First-principles data

We ran r2SCAN meta-GGA on YLu3Co4 (Cm) and found that its mean distance from Y to its 7 nearest neighbours is 2.906 Å and its mean distance from Lu to its 7 nearest neighbours is 2.882 Å.
We ran r2SCAN meta-GGA on LaY3O6 (Cm) and found that its mean distance from Y to its 7 nearest neighbours is 2.400 Å and its mean distance from La to its 7 nearest neighbours is 2.490 Å.
When Ca3Y2ScPt6 (C2) is calculated with r2SCAN meta-GGA, the mean distance from Y to its 7 nearest neighbours is 2.983 Å and the mean distance from Sc to its 7 nearest neighbours is 2.907 Å.